Computed values

r2SCAN+rVV10 run on Cl/Pd(100) with 0.8 Cl atoms nm⁻² adsorbed on the originally clean surface, reaction Cl(g) → Cl(surface), A = 1.21 nm² per surface cell (remark: this method missed its lab check; its electronic state is in doubt; r2SCAN+rVV10's magnetism here may be an artefact) finished: coverage-averaged reaction energy, 0 → this coverage = -3.72 eV
r2SCAN+rVV10 run on Cl/Co(0001) with 1.6 Cl atoms nm⁻² adsorbed on the originally clean surface, reaction HCl(g) → Cl(surface) + 1/2 H2(g), A = 0.63 nm² per surface cell (remark: this method missed its lab check) finished: coverage-averaged reaction energy, 0 → this coverage = -1.73 eV
HSE06//r2SCAN+rVV10 run on initially clean Cu2O(111) with 7.3 nm⁻² of O replaced, each by 2 Cl, reaction O(surface) + 2 HCl(g) → 2 Cl(surface) + H2O(g), A = 1.24 nm² per surface cell (remark: not checked against measurements; a rebuilt layer, which a real surface needn't reach) finished: coverage-averaged reaction energy, 0 → this coverage = -2.02 eV, average reaction energy from 4.8 per nm² to this coverage = -1.39 eV
rev-vdW-DF2//r2SCAN+rVV10 run on initially bare Si(100), with buckled dimers (p(2×2)), after adsorbing 10.2 S per nm², reaction S(g) → S(surface), 1.18 nm² cell (remark: r2SCAN+rVV10 missed its lab check on metals; a rebuilt layer, which a real surface needn't reach) finished: coverage-averaged reaction energy, 0 → this coverage = -4.63 eV
HSE06//r2SCAN+rVV10 run on rearranged form of bare β-Si3N4(0001), after adsorbing 12.0 Cl per nm², reaction 1/2 Cl2(g) → Cl(surface), 1.50 nm² cell (remark: not checked against measurements; a rebuilt layer, which a real surface needn't reach; its edge-sharing tetrahedra may be unusually reactive) finished: coverage-averaged reaction energy, 0 → this coverage = -1.39 eV, average reaction energy from 9.3 per nm² to this coverage = -0.89 eV
r2SCAN+rVV10 run on I adsorbed on clean Ge(100)-p(2×2) with tilted dimers, 6.3 atoms/nm², reaction I(g) → I(surface), A = 1.28 nm² per surface cell (remark: this method missed its lab check on metals) finished: coverage-averaged reaction energy, 0 → this coverage = -2.65 eV
r2SCAN+rVV10 run on initially clean SrO-terminated tetragonal SrTiO3(001) slab with 14.9 HF per square nanometre adsorbed, reaction HF(g) → HF(surface, split or whole), A = 1.21 nm² per surface cell (remark: not checked against measurements; a rebuilt layer, which a real surface needn't reach) finished: coverage-averaged reaction energy, 0 → this coverage = -1.69 eV, average reaction energy from 9.9 per nm² to this coverage = -1.48 eV
RPBE//r2SCAN+rVV10 run on initially bare GaN(10-10), after replacing 2 N by 3 O at 1.0 places per nm², reaction 2 N(surface) + 3 H2O(g) → 3 O(surface) + 2 NH3(g), A = 0.99 nm² per surface cell (remark: not checked against measurements) finished: coverage-averaged reaction energy, 0 → this coverage = -2.70 eV
r2SCAN+rVV10 run on initially clean rutile SnO2(110) slab after H adsorption to 3.1 H per nm², reaction H(g) → H(surface), A = 1.29 nm² per surface cell (remark: not checked against measurements; a rebuilt layer, which a real surface needn't reach; electrons probably enter the slab's conduction band, so it's sensitive to the cell and method; sensitive to the slab's thickness) finished: coverage-averaged reaction energy, 0 → this coverage = -3.28 eV
r2SCAN+rVV10 run on I/Au(100) with 0.7 I atoms nm⁻² adsorbed on the originally clean surface, reaction HI(g) → I(surface) + 1/2 H2(g), A = 1.34 nm² per surface cell (remark: this method missed its lab check) finished: coverage-averaged reaction energy, 0 → this coverage = -1.48 eV
r2SCAN+rVV10 run on 3.7 HBr nm⁻² on initially bare 4H-SiC(11-20), reaction HBr(g) → HBr(surface, split or whole), A = 1.07 nm² per surface cell (remark: this method missed its lab check on metals) finished: coverage-averaged reaction energy, 0 → this coverage = -3.55 eV, average reaction energy from 0.9 per nm² to this coverage = -3.59 eV
(RPA+rSE)@PBEsol//r2SCAN+rVV10 run on surface obtained from the bare (111) face of bixbyite-structured Y2O3 by exchanging 6.2 O per nm² for 2 Br apiece, reaction O(surface) + 2 HBr(g) → 2 Br(surface) + H2O(g), A = 1.94 nm² per surface cell (remark: not checked against measurements; a rebuilt layer, which a real surface needn't reach; rSE may overbind here) finished: coverage-averaged reaction energy, 0 → this coverage = -1.95 eV
RPBE//r2SCAN+rVV10 run on O-covered GaAs(110) at a coverage of 2.2 O atoms/nm², starting from the clean surface, reaction 1/2 O2(g) → O(surface), A = 1.35 nm² per surface cell (remark: r2SCAN+rVV10 missed its lab check on metals; a rebuilt layer, which a real surface needn't reach) finished: coverage-averaged reaction energy, 0 → this coverage = -2.19 eV, average reaction energy from 0.7 per nm² to this coverage = -2.44 eV